Crystal, Space group, Functional, Calculated band gap [eV]
K2O (potassium oxide), P42/mnm, LDA (VWN), 0.6
Na2Pt, Fm-3m, PBE0, 1.6
TaB4 (tantalum tetraboride), P63/mmc, DFT-LDA, 0.0
InAl2N3, Imm2, SOGGA11-X, 4.9